Simulation summary

Crystal, System, Theory, Remark, Projection of the CBM state onto Re [%], Conduction band edge spin splitting (minority minus majority) [eV]
InGaZnO4 (R3m) with Re on 11.1% of the Zn sites (1.4×10²¹ cm⁻³), "crystal with Ga and Zn in separate layers, periodic array of neutral dopants, at the undoped r2SCAN lattice, site symmetry 1, no spin-orbit coupling", TASK on r2SCAN geometries, "not checked against measurements; another form is close in energy, and other methods may prefer it", 7.0, -0.101